Simulation summary

DFT-LDA gives S₇SeW₄ (#8) (remark: doubtful: it includes the strain energy of another functional's geometry) a mixing energy relative to WSe₂ and WS₂ in the P63/mmc structure of 2.980 meV atom⁻¹.